First-principles data

[HSE06] hexagonal AlYZn₄ (P6/mmm): elastic stiffness constant C33 = 125.3 GPa, elastic stiffness constant C44 = 25.89 GPa, ν (Hill average) = 0.296, polycrystalline longitudinal elastic wave velocity vl = 4.565 km s⁻¹, S-wave velocity of the polycrystalline material = 2.457 km s⁻¹, θD from elastic constants = 312.3 K